First-principles data

We ran r2SCAN+rVV10//rev-vdW-DF2 on the reaction Ru(tmm)(CO)3* → Ru(CO)3* + tmm* on Ru(10-15) precovered with 8.9 CO per nm² (1.69 nm² cell, tmm: trimethylenemethane) (remark: the same calculation in rev-vdW-DF2 missed its lab check on clean surfaces' barriers; the saddle has no imaginary mode on a rigid slab; the clean surface's value is doubtful) and found that its ΔEa,app (covered − clean), with gas-phase reference states is 2.36 eV.
When CCO* dissociation to C2* + O* on O/Mo(321) with an initial coverage of 18.9 O atoms/nm² (1.11 nm² of surface per periodic cell) is calculated with RPBE//rev-vdW-DF2 (remark: the layer has a lower arrangement that the search missed; the barrier may be too high, as the path starts above the reactants' lowest state; the surface itself rearranges; counts from the reactant's rearranged layer; the top may be too high, as its layer is in a higher form than the reactant's; may include a further rebuilding of the surface), the ΔEa,app (covered − clean), with gas-phase reference states is 7.50 eV.
We ran rev-vdW-DF2 on dissociation of adsorbed H2O2 into 2 adsorbed OH on Rh(111) at a Cl precoverage of 6.0 nm⁻² (1.01 nm² of surface per periodic cell) (remark: this method missed its lab check on clean surfaces' barriers; the saddle has no imaginary mode on a rigid slab; the saddle is mainly another motion than the bond's breaking; the clean surface's value is doubtful) and found that its ΔEa,app (covered − clean), with gas-phase reference states is 0.03 eV.
We ran RPBE//rev-vdW-DF2 on the reaction Ir(CH2CHCHCH2)(Cp)* → Ir(CH2CHCCH2)(Cp)* + H* on Ir(211) precovered with 7.7 CO per nm² (1.82 nm² cell) (remark: the clean surface was searched harder than the layer; it binds differently on the clean surface) and found that its ΔEa,app (covered − clean), with gas-phase reference states is 2.96 eV.